According to r2SCAN+rVV10, Pb(111) on rhombohedral trifluoride-type AlF3(01−12) has a spacing of 2.82 Å. At the r²SCAN level, TiSi in contact with InAlP2(110) shows an interface energy of 0.739 J/m². According to r2SCAN+rVV10 with HSE06 band edges, the NdOCl(001)/InSe(0001) (P-6m2) interface (remark: 4f levels left out) has a valence offset (film less substrate) of -2.36 eV and a conduction offset (film less substrate) of 2.48 eV. According to r2SCAN+rVV10, NaInS2(10-14) covered by CdTe(110) has a work of separation of 0.243 J/m², a shortest distance across of 2.76 Å and an interface dipole of 0.209 eV. According to HSE06 with spin–orbit coupling, the Ge–Ge0.1875Si0.8125 heterointerface on Si0.3125Ge0.6875(001) has an electron barrier from the first layer into the second of -0.567 eV, a hole barrier from the first layer into the second of 0.597 eV, a calculated first layer's gap of 0.699 eV and a calculated second layer's gap of 0.729 eV. According to r2SCAN with HSE06 band edges, IrSi in contact with amorphous HfO2 (remark: a learned potential made the glass; doubtful) has a hole barrier of 3.81 eV. According to r2SCAN+rVV10, YAlO3(110) covered by MgAl2Se4(0001) has a work of separation of 0.322 J/m², a shortest distance across of 3.04 Å and an interface dipole of -0.171 eV. According to r2SCAN+rVV10, Sr2TiO4(001) covered by ErMg(100) has a shortest distance across of 2.11 Å and an interface dipole of 1.84 eV. According to r2SCAN+rVV10 with HSE06 band edges, the tetragonal YSi2(103)/ZrSiO4(110) contact (remark: this method failed a lab check: a barrier's change between two metals on one substrate) has an electron barrier of 1.79 eV and a hole barrier of 4.70 eV. At the r²SCAN level, IrSi on amorphous Al2O3 (remark: a learned potential made the glass) shows a work function of the parted electrode of 4.84 eV and a unrelaxed work of separation of 1.64 J/m². At the r2SCAN+rVV10 with HSE06 band edges level, the LaZn(100)/ZnIn2Te4(100) contact (remark: this method failed a lab check: a barrier's change between two metals on one substrate) shows an electron barrier of 0.444 eV and a hole barrier of 1.00 eV. According to r2SCAN+rVV10, Pb(001) on ZrO2(001) (baddeleyite type) (remark: this method failed a lab check: a work of adhesion's change between two substrates) has a work of separation of 0.440 J/m², a work of adhesion (at most twice the metal's surface energy) of 0.437 J/m² and a contact angle of 93.6 degrees.